Computed values

Q: What does DFT-r2SCAN give for LuBiV2O8 (I-4)?
A: The energy of mixing from LuVO4 and BiVO4 in the I41/a structure is 7.458 meV/atom.